Computed values

6H-SiC (P63mc), Pd substituting for Si (site 3 of 3), 1 in 24 by DFT-PBEsol → substitution energy 4.9 eV